Computed values

Calculations on an ordered monolayer of the carboxylic acid C12H24O3 (R-COOH → RCOO* + H*, R = 11-hydroxyundecyl, H* on a surface anion) on bare rutile TiO2(110) (2.61 molecules per nm², 1 per cell) with rev-vdW-DF2 (remark: not checked against measurements; sensitive to the slab's thickness) yield an energy of reaction per attached molecule starting from the unfunctionalised substrate and the gas (negative if downhill) of -2.57 eV and a reaction energy per unit area relative to the uncoated surface and gas-phase molecules (negative = favorable) of -6.7 eV/nm². Calculations on one Mn adatom at the triangular-microfaceted B step of the Ir(111) surface with transition-state theory on RPBE with r2SCAN+rVV10's prefactor (remark: the same calculation in r2SCAN+rVV10 missed its lab check on barriers; the prefactor is assumed, and may be tenfold off) yield a rate constant k(25 °C) per path for descent of the step by the exchange mechanism of 0.0015 s⁻¹, a rate constant k(100 °C) per path for descent of the step by the exchange mechanism of 1.7 s⁻¹, a rate constant k(250 °C) per path for descent of the step by the exchange mechanism of 5200 s⁻¹ and a rate constant k(400 °C) per path for descent of the step by the exchange mechanism of 440000 s⁻¹. With r2SCAN+rVV10, we obtain for polar orthorhombic (Pca21) ZrO2 with uncompensated vacancies on 3.12% of the O sites ((001) film at 0% biaxial strain, Zr32O62 cell, uniform polarization reversal through the tetragonal structure) (remark: not checked against measurements) an energy barrier to polarisation reversal, ΔEb of 45.4 meV per formula unit, a total energy change on polarization reversal with the dopant configuration frozen of 0.1 meV per formula unit and a spontaneous polarisation along c, taken as half the switched charge of 55.7 μC/cm². Calculations on Mg replacing Al at the Σ5 (310) symmetric tilt boundary about [001] in the θ phase CuAl2 (A = 0.91 nm² per solute) with PBEsol (remark: not checked against measurements) yield an E_seg,min (from a substitutional site in bulk CuAl2, negative if bound) of -0.38 eV. With HSE06 on r2SCAN geometries, we obtain for a Ga atom (bonded to 4 O; 2.64 Å from the defect) at an O vacancy (charge +2; the missing O was bonded to 2 Ga and 1 Zn; nearest metals Ga at 1.9 Å, Zn at 2.1 Å, Ga at 2.6 Å, Ga at 3.2 Å and Zn at 3.3 Å) in amorphous In-Ga-Zn oxide (In:Ga:Zn = 1:3:2) (remark: such values missed their lab check; a learned potential made the glass) a ⁷¹Ga QCC (C_Q) of -15.4 MHz. With optB88-vdW on rev-vdW-DF2 geometries, we obtain for an ordered monolayer of the carboxylic acid C3H6O2 (R-COOH → RCOO* + ½ H2, R = ethyl) on bare Ag(111) surface (3.97 molecules per square nanometre, with 2 in the computational cell) (remark: not checked against measurements) an energy of reaction per attached molecule starting from the unfunctionalised substrate and the gas (negative if downhill) of -0.57 eV. With PBEsol on HSE06 geometries, we obtain for a S-on-O substitution complexed with a La-on-Hf substitution in m-HfO2 (charge 0, spin 1/2, on the O site with 3 Hf at a mean 2.08 Å, about C1 symmetry, nucleus: S with 2 O at 2.32 to 2.55 Å, 3 Hf at 2.45 to 2.74 Å and 1 La at 2.94 Å, part of the defect and with the most spin) (remark: this charge is never the stable one) a ³³S NQCC of -27.1 MHz and a site spin magnetisation (Voronoi-cell integration) of 0.497 electrons. With HISS, we obtain for silicon dangling bond with two Si neighbors and one O neighbor, near the interface between Si(001) and SiO2 (1.2 Å into the Si from interface 1, total charge +1, reaction: Si-H + H on an anion → bare Si + H2) (remark: one path at one site in one model; the same calculation in HSE06 missed its lab check) a reverse barrier of 0.64 eV. With PBEsol at r2SCAN's lattice, we obtain for a Sn-on-In substitution complexed with a C-on-O substitution in bixbyite In2O3 in No. 206 (defect charge 0, C1 point symmetry) a length of the defect's C-Sn bond of 2.119 Å. With harmonic transition-state theory on rev-vdW-DF2, we obtain for hydrogen transfer from cyclo[C(CH2)CCHCHCH]* to the Si-terminated ZrSi2(021) surface (axes c < a < b), giving cyclo[C(CH)CCHCHCH]* + H* (remark: this method missed its lab check on barriers; the barrier may be far too high, as the path may not begin at the reactant's lowest pose) a lg(k_fwd/s⁻¹) at 200 °C of 4.6, a lg(k_fwd/s⁻¹) at 300 °C of 6.2, a lg(k_fwd/s⁻¹) at 400 °C of 7.4 and a log10 kb (s⁻¹ per site, unit coverages) at 300 °C of 2.3. With HSE06, we obtain for a Sc-on-Si substitution complexed with a Mg-on-Si substitution in 4H-SiC (4H polytype, charge -1, spin 1, on the hexagonal site of Si and the quasi-cubic site of Si, about C1 symmetry, nucleus: C with 3 Si at 1.85 to 1.86 Å and 1 Mg at 2.14 Å, 3.3 Å from the atom with the most spin) (remark: the ground state is unsure) a smallest-magnitude principal value of the ¹³C hyperfine tensor of -1.72 MHz, an A(¹³C) principal value (second largest in magnitude) of -2.36 MHz, a principal ¹³C hyperfine coupling constant of largest magnitude of 72.8 MHz and a core-polarization correction to the ¹³C Fermi-contact hyperfine coupling of -29.0 MHz. With r2SCAN ΔSCF, we obtain for an O atom (of a hydroxyl; neighbours Zn at 1.89 Å (which has 4 O), Zn at 1.98 Å (4 O); H at 0.970 Å; 0.97 Å from the defect) at interstitial H (charge -1; as a hydroxyl; nearest metals Zn at 2.4 Å, Zn at 2.4 Å, Zn at 2.6 Å, Zn at 2.7 Å and Zn at 3.2 Å) in amorphous Ga-Zn-O with Ga:Zn = 1:1 (remark: a learned potential made the glass; metals trap two of the electrons; includes a lasting rearrangement of the glass; without the cell's charged background, about 0.2 eV higher per unit of positive charge) a XPS chemical shift ΔEb of the O 1s level relative to its mean in the defect-free film of 0.73 eV. With PBE0-D3(BJ)//ωB97X-D3(BJ), we obtain for an intermediate of the gas-phase ligand exchange ScBr3 + BCl3 → ScBr2Cl + BBrCl2 (singlet, with both the old and the new bonds) (remark: not checked against measurements) an enthalpy relative to the separated reactants at 298 K of -55.9 kJ mol⁻¹. With r2SCAN, we obtain for a Ga atom (bonded to 4 O; 3.07 Å from the defect) at an O vacancy holding two H (charge +2; as one H on metal and a hydroxyl; the missing O was bonded to 2 In and 2 Zn; nearest metals In at 1.9 Å, Zn at 2.1 Å, Zn at 2.2 Å, Ga at 3.1 Å and In at 3.2 Å) in amorphous In-Ga-Zn oxide (In:Ga:Zn = 1:1:4) (remark: such values missed their lab check; a learned potential made the glass) a ⁷¹Ga QCC (C_Q) of 13.9 MHz and an asymmetry parameter η of the electric field gradient tensor of 0.50. Calculations on a Sr-on-Zr substitution complexed with a Nb-on-Zr substitution in monoclinic ZrO2 in No. 14 (charge -1, atom: Sr with 7 O at 2.28 to 2.45 Å, part of the defect) with PBEsol ΔSCF on r2SCAN geometries (remark: such values missed their lab check, which had only other elements) yield a Sr 3d core-level shift with respect to Sr_Zr in the -2 charge state of 0.26 eV. With HSE06 on r2SCAN geometries, we obtain for an In atom (bonded to 6 O at 2.10 to 2.22 Å) in amorphous In-Ga-O with In:Ga = 3:1 (defect-free quenched configuration #8) (remark: such values missed their lab check, which had only other elements; a learned potential made the glass) a ¹¹⁵In NQCC (C_Q) of 140 MHz. Calculations on In-La co-doped wurtzite AlN with 16.7% In and 16.7% La on the cation sites (fully relaxed, single Al32In8La8N48 SQS, single domain) with r2SCAN (remark: not checked against measurements) yield a piezoelectric coefficient e33 of 1.18 C/m², a piezoelectric coefficient e31 of -0.56 C/m², a piezoelectric coefficient e15 of -0.49 C/m² and an e31,f of -0.97 C/m². With rev-vdW-DF2//r2SCAN+rVV10, we obtain for the etch step (*O)SiF3 + ClF3(g) → *OClF2 + SiF4(g) (ClF3 breaking the last Si-O back bond; once the site has reacted with 2 HF) on amorphous SiO2 with 4.1 F per nm² (at the Si that starts bonded to F at 1.56, F at 1.57, F at 1.57 and O at 1.60 Å, whose 1.60 Å bond breaks, 1.45 nm² cell) (remark: r2SCAN+rVV10 missed its lab check on barriers; a lower path may exist; one patch of a glass that a learned potential made; one site of one small amorphous model; the surface is metastable, as it has a lower form) an Ea (from the adsorbed state) of 1.25 eV, an energy of the transition state with respect to the infinitely separated reactants of 0.79 eV and an Ea,rev (from adsorbed products) of 0.75 eV. Calculations on a substitutional Hg atom in Ge (at the measured lattice, charge 0, spin 1, about C3v symmetry, nucleus: Ge with 3 Ge at 2.43 Å and 1 Hg at 2.50 Å, 2.5 Å from the atom with the most spin) with DD-PBE0 on HSE06 geometries (remark: the ground state is unsure; probably depends on the cell's size; sensitive to the k-mesh; rough, as it's sensitive to the k-mesh; the isotropic part lacks core polarization) yield an a_iso(⁷³Ge) of 3.58 MHz and an anisotropic ⁷³Ge hyperfine coupling constant b (A∥ = a + 2b) of 0.20 MHz. Calculations on a surface Zn atom (bonded to 3 O, and to Cl of the adsorbate; 1.3 Å below the adsorbate-free surface's top heavy atom) beside the adsorbed product of the step O-H* + GaCl3 → O-GaCl2* + HCl on ZnO(0001) (wurtzite, hydroxylated, 5.6 bridging OH/nm²) (adsorbate coverage of 0.92 per nm²) with r2SCAN ΔSCF on r2SCAN+rVV10 geometries (remark: its lab check passed, but had no case like this; the slab has an unscreened polarization field; the slab's own field lowers the top's lines by roughly 0.2 eV against the substrate's; the product may have lower forms) yield a ΔEB(Zn 2p3/2) relative to the substrate line of 0.66 eV and an initial-state contribution to the Zn 2p3/2 core-level shift relative to the substrate peak of 0.59 eV. Calculations on an O atom (bonded to 3 In; 3.84 Å from the defect) at interstitial H (charge +1; as a hydroxyl; nearest metals In at 2.6 Å, In at 2.7 Å, In at 2.8 Å, In at 2.9 Å and In at 3.0 Å) in amorphous In-Zn-O with In:Zn = 5:1 with r2SCAN (remark: such values missed their lab check; a learned potential made the glass) yield a ¹⁷O quadrupolar coupling constant C_Q of -2.85 MHz and an asymmetry parameter η of the electric field gradient tensor of 0.57. Calculations on the intermediate in the aqueous cleavage of the Si-C bond of Si(OH)F2-CH2SiH3 (a cluster model of SiC or SiCO) by water (helped by NH3) (3 further explicit waters, etchant at 1 mol/L, associative path; at this point: adduct) with ωB97M-V/SMD//B3LYP-D4 yield a Wiberg bond order between the central Si and the leaving C of 0.74, an intrinsic atomic orbital partial charge on the central silicon atom of 1.85 e and a charge of the departing C atom in the intrinsic atomic orbital basis of -1.12 e. Calculations on H in an interstitial position complexed with the In vacancy in monoclinic ZnGaInO4 in No. 10 (cation-ordered model, 6-fold O-coordinated In site, mean neighbour distance 2.19 Å, spin moment 1 μB at charge +1 and 0 μB at charge 0) with HISS + one-dimensional multiphonon theory with HSE06 coupling (remark: one charge is never the lowest (negative U); from an extrapolated curve; near or past the s-wave limit, so it only shows fast capture; such values missed their lab check badly, and real capture can be far faster) yield a hole trapping cross-section at room temperature, direct multiphonon mechanism, trap charge 0 before capture of 2.2e-14 cm². Calculations on the O vacancy complexed with an Al-on-La substitution in hexagonal La2O3 in No. 164 (charge -1, spin 1/2, on the O site with 4 La at a mean 2.39 Å, about Cs symmetry, nucleus: Al with 3 O at 1.84 to 1.86 Å, part of the defect, 3.93 Å from the atom with the most spin) with HSE06 (remark: the isotropic part lacks core polarization) yield a smallest-magnitude principal component of A(²⁷Al) of 3.51 MHz, an intermediate-magnitude principal component of A(²⁷Al) of 4.27 MHz and a largest-magnitude principal value of the ²⁷Al hyperfine tensor of 6.14 MHz.